At the RPBE//rev-vdW-DF2 level, CH3 adlayer/ε-TaN(10-11) (N-terminated) (periodic surface cell of 1.12 square nanometres) (remark: not checked against measurements; a forced packing, past saturation) shows an average adsorption energy per adsorbate at a coverage of 11.6 nm⁻² (negative if bound) of -1.09 eV, an average adsorption energy per adsorbate at a coverage of 12.5 nm⁻² (negative if bound) of -0.86 eV and an average adsorption energy per adsorbate at a coverage of 13.4 nm⁻² (negative if bound) of -0.58 eV. According to r²SCAN, aluminum incorporated on the gallium sublattice adjacent to interstitial nitrogen in alpha-GaN (charge -1, C1 symmetry, local vibrational mode: the 4th highest of 8, mostly of atoms other than the defect's N and Al) (remark: may lie within the host's longitudinal optical band) has a fraction of the mode's kinetic energy on a nearby N atom of 0.37, a proportion of the vibrational mode's kinetic energy carried by an N neighbour 1.93 Å away from the Al of the defect (greater share of 2 such neighbours) of 0.17, a mode kinetic energy fraction on N at 1.49 Å from the defect's N of 0.09 and a mode kinetic energy fraction on N at 1.93 Å from the defect Al atom (lower value of 2 such neighbors) of 0.04. At the r²SCAN level, a Ga atom (bonded to 4 O; 3.55 Å from the defect) at an O vacancy holding one H (charge +1; as H on metal; the missing O was bonded to 1 In and 2 Ga; nearest metals Zn at 2.0 Å, In at 2.3 Å, Ga at 2.7 Å, Ga at 3.1 Å and Ga at 3.4 Å) in amorphous InGaZnO_x (In/Ga/Zn molar ratio 1/4/1) (remark: such values missed their lab check; a learned potential made the glass; includes a lasting rearrangement of the glass) shows a C_Q(⁷¹Ga) of 15.9 MHz and an EFG tensor asymmetry of 0.47. According to r2SCAN+rVV10//rev-vdW-DF2, the elementary step SiH2CH3* → SiHCH3* + H* on the Si-terminated (011) surface of PtSi (axes b < a < c) (remark: the same calculation in rev-vdW-DF2 missed its lab check) has an energy barrier for the surface reaction from the adsorbed initial state of 0.69 eV. According to LAK + Landauer transport, the Σ17 (410)[001] symmetric tilt grain boundary in rock-salt TiC (remark: the same calculation in r2SCAN missed its lab check on pure metals' clean boundaries) has a RA of 14.3 fΩ m², a R̄ of 81.9 % and an areal Landauer conductance of 0.05715 ×10¹⁵ S/m². At the r2SCAN+rVV10 level, the polar Pca2₁ phase of ZrO2 with 6.25 cat.% Ga and compensating vacancies on 1.56% of O sites (biaxially strained (+1%) (001) film, one Zr30Ga2O63 special quasi-random supercell, monodomain state, direction 1 the long axis and direction 3 the polar axis, with P measured from fluorite) shows a clamped-ion e33 of 0.56 C m⁻², an internal-strain contribution to the piezoelectric constant e33 of -2.12 C m⁻² and a clamped-ion elastic stiffness constant c33 of 420 GPa. According to r2SCAN + T-matrix and Boltzmann transport, iridium incorporated on the aluminum sublattice in 2H-AlN (defect charge +2, conc. 1E20 cm-3, temp. 300 K, relaxation-time approx., w/o free-carrier scattering) (remark: this method missed its lab check on dopants that give free carriers; the defect's scattering is probably a little low) has a frequency below which phonons contribute 50% of κ_L of 6.7 THz and a cutoff phonon mean free path for 50% accumulation of κ_lat of 50 nm. At the r²SCAN level, substitutional nitrogen in diamond cubic Si (Fd-3m) (charge -1, C3v symmetry, local vibrational mode: the only one, 2-fold degenerate) shows a fractional contribution of the defect's nitrogen atom to the kinetic energy of the mode of 0.78, a mode KE fraction on one Si at 1.83 Å from defect N (max. of 3 values) of 0.07, a 2nd largest fractional contribution to the mode kinetic energy among the 3 Si neighbours 1.83 Å away from the N of the defect of 0.07 and a mode KE fraction on one Si at 1.83 Å from defect N (3rd highest of 3 values) of 0.07. At the LAK on r2SCAN geometries level, an In atom (bonded to 5 O at 2.05 to 2.29 Å) in indium gallium oxide (amorphous, 1 In per 1 Ga) (quenched structure 2, no defects) (remark: such values missed their lab check, which had only other elements; a learned potential made the glass; the sign means little, as η is near 1) shows a ¹¹⁵In NQCC (C_Q) of -252 MHz. At the HSE06-D3(BJ)//r2SCAN+rVV10 level, the ligand transfer O* + PCl3 → O-PCl2* + Cl*, which hands Cl to a top Hf atom (originally bonded to 6 O) on bare monoclinic HfO2(-111) (1.31 nm² cell) (remark: not checked against measurements; the ligand ends on another atom) shows a reaction energy relative to the separated reactants of -3.05 eV and an energy of reaction at the most stable site found, referenced to the separated reactants of -3.15 eV. According to r2SCAN+rVV10, NH(ads) on Si0.5Ge0.5(100)-(2×1)-H, with two H per dimer, one on each atom (coverage 0.82 × 10¹⁴ cm⁻², molecular state) (remark: one random arrangement of the alloy; at best metastable, as a reacted form is lower in r2SCAN+rVV10; a bond of the surface opens) has a slab deformation energy of 2.10 eV, an adsorbate distortion energy of 0.01 eV, an interaction energy of the deformed adsorbate and surface of -4.83 eV, a dispersion component of the adsorption energy from the nonlocal correlation functional of -0.08 eV, a zero-point energy change upon adsorption (ΔZPE) of 0.16 eV and a top harmonic vibrational wavenumber of the adsorbate of 3545 1/cm. At the r²SCAN level, interstitial hydrogen (H_i) diffusion in zincblende AlAs (path: the lowest for long-range travel, charge +1) (remark: not checked against measurements) shows an E_m(ΔV/V_0 = -1.5%, hydrostatic strain) of 0.451 eV, an E_m(ΔV/V_0 = +1.5%, hydrostatic strain) of 0.548 eV, a lowest migration barrier over all orientations under +2% biaxial strain in the (001) plane of 0.546 eV, a diffusion barrier for the most favourable orientation under uniaxial [110] loading, strain -1% of 0.453 eV and a diffusion barrier for the most favourable orientation under uniaxial [110] loading, strain +1% of 0.519 eV. According to r2SCAN+rVV10, boron-doped zinc blende Al0.75Sc0.25N, 12.5 at.% on the cation sublattice (cell and ions relaxed to zero stress, single Al30Sc12B6N48 SQS cell) has an ECN of N of 3.1 and an average length of bonds to N of 1.817 Å. According to LAK + Landauer transport, interstitial H at the asymmetric 52.2° grain boundary (3 -4 0)/(2 -11 10) (Σ75) in fcc Cu (site ranked 1 of 151 from the most stable by a learned potential, 1.04 solute atoms per nm²) (remark: the same calculation in r2SCAN missed its lab check on pure metals' clean boundaries; may depend on the cell's size; may not be converged) has a segregation-induced change in GB specific resistance of 0.013 fΩ m², a RA of 0.215 fΩ m², a R̄ of 20.1 % and an areal Landauer conductance of 0.9322 ×10¹⁵ S/m². According to binary-encounter-Bethe (BEB) theory on Hartree-Fock orbitals with an ωB97M-V threshold, gaseous Ta(NEt2)2 (name: bis(diethylamido)tantalum) (remark: not checked against measurements; Hartree-Fock's electronic state may differ from DFT's) has a total electron impact ionisation cross-section at 50 eV of 29.9 Å², a total electron impact ionisation cross-section at 70 eV of 31.5 Å², a total electron impact ionisation cross-section at 100 eV of 30.4 Å², a total electron impact ionisation cross-section at 200 eV of 24.0 Å², a total electron impact ionisation cross-section at 500 eV of 14.0 Å² and a total electron impact ionisation cross-section at 1000 eV of 8.48 Å². At the scalar-relativistic ωB97M-V level, a two-atom system of uncharged Al and Hg in free space (b = 0 trajectory on the lowest electronic state found, as a function of relative translational energy) (remark: not checked against measurements) shows a distance of closest approach at 1000 eV of 0.572 Å and a distance of closest approach at 3000 eV of 0.3977 Å. According to r2SCAN on r2SCAN+rVV10 geometries, the reaction Si-Si + HF → Si-F + H-Si of one molecule with one Si-Si bond in hydrogenated amorphous silicon, with 10% H (modelled as H12Si108) (mean over 2 typical bonds) (remark: the same calculation in r2SCAN+rVV10 missed its lab check on reaction energies; a learned potential made the glass; some cells of the glass have a lower form; many such bonds gave no path) has a ΔE_rxn (vs. free molecule + empty glass, negative = favourable) of -0.03 eV. According to r2SCAN+rVV10, (1-ethyl-1,4-cyclohexadiene)(ethylbenzene)ruthenium adsorbed on TiN (100), bare (1.16 nm² periodic slab model) (remark: a lower, reacted state exists; crowded by its periodic images) has a shortest H–Ti distance between the molecule and the surface (H in the molecule, Ti in the surface) of 2.38 Å, a maximum fractional increase in the molecule's Ru-C bond length upon adsorption of 4 % and a sum of the Bader net atomic charges over the adsorbed molecule of -0.11 e. At the r2SCAN+rVV10 level, a free-standing (011) film of 8 cation layers cut from polar orthorhombic (Pca21) Hf0.5Zr0.5O2 (polar axis c, Hf and Zr in alternate planes, with 3 × (O replaced by 2 F) on each face per 37 Å² cell) (remark: not checked against measurements) shows a mean bond length of F bound to 1 cation (at the polarization's negative face) of 1.89 Å, a mean Bader charge of F bound to 1 cation (at the polarization's negative face) of -0.66 e, an average M–F_2c bond length on the negative polar face of 2.14 Å, a mean atoms-in-molecules (AIM) charge per F atom bonded to 2 cations at the negative (P−) polar face of -0.75 e, an average M–F_3c bond length on the negative polar face of 2.28 Å and a mean atoms-in-molecules (AIM) charge per F atom bonded to 3 cations at the negative (P−) polar face of -0.78 e. At the harmonic transition-state theory on rev-vdW-DF2 level, the reaction Ti(CH3)2Cp2* + H* → Ti(CH3)Cp2* + CH4* on Si-terminated C54-TiSi2(111) (remark: this method missed its lab check on barriers) shows a log₁₀(k_1/s⁻¹), forward step, per site with θ = 1 for each adsorbed reactant, T = 200 °C of 2.5, a log₁₀(k_1/s⁻¹), forward step, per site with θ = 1 for each adsorbed reactant, T = 300 °C of 4.3, a log₁₀(k_1/s⁻¹), forward step, per site with θ = 1 for each adsorbed reactant, T = 400 °C of 5.6 and a base-10 logarithm of the per-site reverse rate constant in s⁻¹ at 300 °C and unit coverages of -6.1. At the r2SCAN+rVV10 level, HF/a-Al2O3 (coverage 14.4 nm⁻², clean starting surface) (in-plane supercell area: 1.11 nm2) (remark: a rebuilt layer, which a real surface needn't reach; one patch of a glass that a learned potential made; the slab may be too thin) shows a mean net atomic charge (Bader) before modification, surface O that gains 1 added H neighbors of -1.71 e, an average Bader charge on surface O atoms with 1 added H, after surface modification of -1.50 e, a starting mean length of the surviving O–Al back bonds at surface O to which 1 added H will be bonded of 1.767 Å and a mean interatomic distance along intact O–Al back bonds in the modified surface, for surface O binding 1 added H of 1.853 Å. At the RPBE ΔSCF on r2SCAN+rVV10 geometries level, an O atom (bonded to C and Si; one of 3 alike) of gaseous trimethoxy(propyl)silane (Si(nPr)(OMe)3) (isolated-molecule calculation) shows an O 1s BE (vs. E_vac, one-point calibration to experiment) of 537.66 eV and an oxygen 1s core-electron binding energy shift (ΔCEBE) from O bonded to 2 H in gaseous H2O of -2.24 eV. According to r2SCAN on r2SCAN+rVV10 geometries, a Si atom (in Cl4Si2; bonded to 3 Cl and Si) of the adsorbed product of the step O-H* + O-Si(SiCl3)Cl2* → (O)2Si(SiCl3)Cl* + HCl (earlier: Si2Cl6 binds at O-H and loses Cl as HCl; SiCl3 = trichlorosilyl) on amorphous SiO2 with 4.1 OH per nm² (coverage 0.69 per nm²) (remark: one small patch, and a learned potential made the glass; the surface is metastable, as it has a lower form; the product may have lower forms) has a ground-state partial charge on Si from Bader analysis of 2.05 e, a Bader atomic charge q(Si) in the core-hole final state, hole charge counted of 1.37 e and a Bader electron gain ΔN of the adsorbate in response to core ionization (overestimates the transferred charge) of 0.10. At the HSE06 on r2SCAN+rVV10 geometries level, zinc- and zirconium-codoped wurtzite AlN, with 16.7% and 16.7% of cation sites occupied, respectively (zero stress, single Al32Zn8Zr8N48 SQS, homogeneous polarization switching via the nonpolar h-BN-like phase) shows a calculated band-gap energy (at the transition state) of 1.63 eV.